Calculated properties

r²SCAN ΔSCF on r²SCAN+rVV10 geometries run on NiSi(010) (clean surface, Pnma indexing, b = shortest axis), surface Ni atom (bonded to 4 Si, and to 2 C of the adsorbate; 0.2 Å above the adsorbate-free surface's top heavy atom) beside reacted MgCp2 (split into C5H5Mg (on Ni) and C5H5 (on Ni and Si)), coverage 0.89 per nm² (remark: its lab check passed, but had no case like this; the thin slab distorts; the surface is metastable, as it has a lower form; other products may be lower) finished: core-level Ni 2p3/2 binding-energy shift (relative to the substrate's own line) = -0.63 eV, initial-state part of the Ni 2p3/2 shift (relative to the substrate's own line) = -0.63 eV, final-state (screening) part of the Ni 2p3/2 shift (relative to the substrate's own line) = 0.00 eV